Computed values

| formula | system | method | remark | thermochemical threshold at 0 K [eV] |
|---|---|---|---|---|
| gas-phase electron-impact dissociative ionization e + HCO → CH⁺ + O + 2e | - | CCSD(T)//ωB97X-D3(BJ) | not checked against measurements | 18.76 |
| gas-phase dissociative ionization e⁻ + Si(OH)(OMe)3 → Si(OMe)3⁺ + OH + 2 e⁻ | - | B2GP-PLYP-D3(BJ)//ωB97X-D3(BJ) | not checked against measurements | 11.82 |
| gas-phase dissociative electron attachment e⁻ + Mn(allyl)2 → Mn(allyl) + allyl⁻ | - | PBE0-D3(BJ)//ωB97X-D3(BJ) | not checked against measurements; a ground state's spin is unsure | 1.65 |
| gas-phase dissociative ionization e⁻ + LaHEt2 → LaEt2⁺ + H + 2 e⁻ | - | ωB97M-V//ωB97X-D3(BJ) | not checked against measurements | 7.66 |
| gas-phase dissociative electron attachment e⁻ + Si2Me6 → SiMe2(SiMe3)⁻ + CH3 | - | CCSD(T)//ωB97X-D3(BJ) | not checked against measurements | 2.55 |
| gas-phase ion-pair formation e⁻ + AlHMeCl → AlHCl⁺ + CH3⁻ + e⁻ | - | CCSD(T)//ωB97X-D3(BJ) | not checked against measurements | 10.89 |
| gas-phase dissociative ionization e⁻ + MoCpH → MoCp⁺ + H + 2 e⁻ | - | B2GP-PLYP-D3(BJ)//ωB97X-D3(BJ) | not checked against measurements; a ground state's spin is unsure | 8.81 |
| the gas-phase dissociative ionization e⁻ + Hf(tBu)(OMe)3 → Hf(tBu)(OMe)2⁺ + OCH3 + 2 e⁻ | - | r2SCAN-D4//ωB97X-D3(BJ) | not checked against measurements | 10.58 |
| gas-phase dissociative ionization e⁻ + Hf(OiPr) → Hf⁺ + OiPr + 2 e⁻ | - | r2SCAN-D4//ωB97X-D3(BJ) | not checked against measurements; an atom's spin-orbit lowering may be too small | 11.77 |
| the gas-phase dissociative ionization e⁻ + SiH3(vinyl) → SiH3 + C2H3⁺ + 2 e⁻ | - | r2SCAN-D4//ωB97X-D3(BJ) | not checked against measurements | 12.51 |
| dissociative electron attachment to gas-phase ZrF4 yielding ZrF3⁻ + F | - | PBE0-D3(BJ)//ωB97X-D3(BJ) | not checked against measurements | 5.68 |
| gas-phase electron-impact dissociative ionization AsO2(OH) + e⁻ → O⁺ + AsO(OH) + 2e⁻ | - | B2GP-PLYP-D3(BJ)//ωB97X-D3(BJ) | not checked against measurements | 16.46 |
| dissociative attachment process e + WOCl2 → Cl⁻ + WOCl in the gas phase | - | PBE0-D3(BJ)//ωB97X-D3(BJ) | not checked against measurements; a ground state's spin is unsure | 1.12 |
| gas-phase dissociative ionization e⁻ + CF3NO → CF2NO⁺ (much stretched) + F + 2 e⁻ | parent molecule: trifluoronitrosomethane | B2GP-PLYP-D3(BJ)//ωB97X-D3(BJ) | this method's mean absolute error is over its lab check's limit; a ground state's spin is unsure; DFT may falsely share the charge between the ion's pieces | 13.75 |
| the gas-phase dissociative ionization e⁻ + MoOCl(OMe) → MoO(OMe) + Cl⁺ + 2 e⁻ | - | r2SCAN-D4//ωB97X-D3(BJ) | not checked against measurements | 17.38 |
| gas-phase dissociative ionization e⁻ + Si(NEt2)(OMe)2 → Si(NEt2)(OMe)⁺ + OCH3 + 2 e⁻ | - | ωB97M-V//ωB97X-D3(BJ) | not checked against measurements | 10.49 |
| the gas-phase dissociative electron attachment e⁻ + SiF2Cl → SiFCl⁻ + F | - | PBE0-D3(BJ)//ωB97X-D3(BJ) | not checked against measurements | 3.69 |
| the gas-phase ion-pair formation e⁻ + SbFBr → SbF⁺ + Br⁻ + e⁻ | - | r2SCAN-D4//ωB97X-D3(BJ) | not checked against measurements | 8.30 |
| gas-phase electron-impact dissociative ionization e + MnOF → MnO⁺ + F + 2e | - | B2GP-PLYP-D3(BJ)//ωB97X-D3(BJ) | not checked against measurements | 13.39 |
| gas-phase dissociative electron attachment e⁻ + BH2(OiPr) → BH2 + OiPr⁻ | - | r2SCAN-D4//ωB97X-D3(BJ) | not checked against measurements | 4.08 |
| the gas-phase dissociative ionization e⁻ + W(OMe) → W⁺ + OCH3 + 2 e⁻ | - | B2GP-PLYP-D3(BJ)//ωB97X-D3(BJ) | not checked against measurements; a ground state's spin is unsure | 11.76 |
| reaction MnBr(CO)4(g) + e⁻ → MnBr(CO)3⁻(g) + CO⁺(g) + e⁻ | - | r2SCAN-D4//ωB97X-D3(BJ) | not checked against measurements; the double hybrid and the other functionals disagree | 12.71 |
| the gas-phase dissociative electron attachment e⁻ + MoO2Cl(OH) → MoO2Cl + OH⁻ | - | ωB97M-V//ωB97X-D3(BJ) | not checked against measurements | 2.79 |
| gas-phase electron-impact dissociative ionization e + CuCl(NH3) → Cu(NH3)⁺ + Cl + 2e | - | B2GP-PLYP-D3(BJ)//ωB97X-D3(BJ) | not checked against measurements | 10.74 |